Simulation summary

compound	symmetry	functional	result
Sr3CaS4	P4/mmm	r2SCAN+rVV10	electron density of states mass 0.96 m_e; effective density of conduction states at 300 K 2.4e+19 per cm³; distance to the next conduction band 0.00 eV; hole mass 0.93 m_e; hole density of states mass 1.9 m_e; effective density of valence states at 300 K 6.8e+19 per cm³
CuH$_{6}$IrNa$_{2}$	P$\bar{3}$m1	r²SCAN	electron density of states mass 1.2 m_e; effective density of conduction states at 300 K 3.2e+19 per cm³; distance to the next conduction band 1.43 eV; hole mass 1.6 m_e; hole density of states mass 3.1 m_e; effective density of valence states at 300 K 1.3e+20 per cm³
AgScCr$_{2}$O$_{8}$·2H$_{2}$O	P$\bar{1}$	r²SCAN	electron density of states mass 7.4 m_e; effective density of conduction states at 300 K 5.1e+20 per cm³; distance to the next conduction band 0.02 eV; hole mass 12 m_e; hole density of states mass 6.9 m_e; effective density of valence states at 300 K 4.6e+20 per cm³
BaLaAlSe4	P21/m	r2SCAN+rVV10	electron density of states mass 0.64 m_e; effective density of conduction states at 300 K 1.3e+19 per cm³; distance to the next conduction band 0.88 eV; hole mass 0.59 m_e; hole density of states mass 1.2 m_e; effective density of valence states at 300 K 3.4e+19 per cm³
Br$_{4}$RaRb$_{2}$	I$\bar{4}$2d	r2SCAN+rVV10	electron density of states mass 0.32 m_e; effective density of conduction states at 300 K 4.4e+18 per cm³; distance to the next conduction band 0.78 eV; hole mass 4.5 m_e; hole density of states mass 8.8 m_e; effective density of valence states at 300 K 6.6e+20 per cm³
FeLaO$_{3}$	P4mm	r2SCAN+U	electron density of states mass 13 m_e; effective density of conduction states at 300 K 1.2e+21 per cm³; distance to the next conduction band of its spin 0.00 eV; hole mass 0.93 m_e; hole density of states mass 7.9 m_e; effective density of valence states at 300 K 5.6e+20 per cm³
LiIrTl2H6	P-3m1	r²SCAN	electron density of states mass 1.7 m_e; effective density of conduction states at 300 K 5.6e+19 per cm³; distance to the next conduction band 0.96 eV; hole mass 0.94 m_e; hole density of states mass 2.2 m_e; effective density of valence states at 300 K 8.4e+19 per cm³
Mn$_{5}$O$_{13}$Sr$_{5}$	P4/m	r2SCAN+U	electron density of states mass 2.4 m_e; effective density of conduction states at 300 K 9.5e+19 per cm³; distance to the next conduction band of its spin 0.38 eV; hole mass 2.5 m_e; hole density of states mass 4.8 m_e; effective density of valence states at 300 K 2.7e+20 per cm³
IK$_{2}$NdO$_{6}$	Fm$\bar{3}$m	r²SCAN	electron density of states mass 0.98 m_e; effective density of conduction states at 300 K 2.4e+19 per cm³; distance to the next conduction band 2.88 eV; hole mass 2.9 m_e; hole density of states mass 11 m_e; effective density of valence states at 300 K 8.6e+20 per cm³
B$_{4}$O$_{8}$Po	C2/c	r²SCAN	electron density of states mass 6.6 m_e; effective density of conduction states at 300 K 4.2e+20 per cm³; distance to the next conduction band 0.00 eV; hole mass 3.3 m_e; hole density of states mass 4.2 m_e; effective density of valence states at 300 K 2.1e+20 per cm³
GdLiOSe	P4/nmm	r²SCAN	electron density of states mass 3.5 m_e; effective density of conduction states at 300 K 1.6e+20 per cm³; distance to the next conduction band of its spin 0.17 eV; hole mass 0.75 m_e; hole density of states mass 3.8 m_e; effective density of valence states at 300 K 1.8e+20 per cm³
H$_{2}$ILa	R$\bar{3}$m	r2SCAN+rVV10	electron density of states mass 4.9 m_e; effective density of conduction states at 300 K 2.7e+20 per cm³; distance to the next conduction band 0.81 eV; hole mass 1.3 m_e; hole density of states mass 2.0 m_e; effective density of valence states at 300 K 7.2e+19 per cm³